formula & symmetry & system & method & incompressibility [GPa] \\
\hline
PdO$_2$F & C222$_1$ & fixed NiO$_2$F cell & PET-OMat-S (machine-learned potential) & 131 \\
Ti$_2$Al$_2$WRu$_3$ & P4mm & - & SevenNet-0 (machine-learned potential) & 200 \\
NaCdF$_3$ & Pm-3m & - & PET-MAD-S 1.6+D3(BJ) (machine-learned potential) & 68 \\
Mg$_2$Nb$_2$Sc & I4/mmm & fixed Mg$_2$Hf$_2$Sc cell & SevenNet-0 (machine-learned potential) & 48 \\
MnCo$_2$In & Fm-3m & fixed MnCo$_2$Al cell & r2SCAN & 308 \\
CuZnHgBTe$_4$ & I-4 & - & PET-OMAD-S (machine-learned potential) & 57 \\
HfCuPb & P6$_3$/mmc & - & PET-OMat-S (machine-learned potential) & 101 \\
PtGeTe & Pca2$_1$ & - & PBEsol & 125 \\
La$_3$Ru$_2$Sn$_3$ & C2/m & - & PET-OMat-S (machine-learned potential) & 66 \\
CsBiS$_2$ & R3m & fixed RbBiS$_2$ cell & PBEsol & 53 \\
TaTi$_5$Pt$_2$ & P-4m2 & fixed TaTi$_5$Fe$_2$ cell & PET-OMat-S (machine-learned potential) & 224 \\
BaSrLi$_2$S$_2$F$_2$ & P4mm & - & SevenNet-0 (machine-learned potential) & 51 \\
MgPb4S4Se & R3m & - & PET-OMAD-S (machine-learned potential) & 55 \\
MnNi$_5$Ag$_6$ & Immm & - & SevenNet-0 (machine-learned potential) & 124 \\
Ag$_2$Cu$_3$ & R-3m & fixed Rh$_2$Cu$_3$ cell & PET-OMat-S (machine-learned potential) & 197 \\
SrCaPt6In4 & P6/mmm & - & PET-MAD-S 1.6 (machine-learned potential) & 114 \\